Simulation summary

amorphous phase of InGaZnO4 (3 K/ps quench), O atom (bonded to 1 In, 1 Ga and 2 Zn; 2.98 Å from the defect) at an O vacancy (charge 0; the missing O was bonded to 1 In and 2 Ga; nearest metals Ga at 1.5 Å, Ga at 1.7 Å, In at 2.4 Å, In at 3.2 Å and Ga at 3.6 Å) by r2SCAN (remark: such values missed their lab check; a learned potential made the glass) => NQCC C_Q for ¹⁷O 3.21 MHz, quadrupole asymmetry parameter η 0.83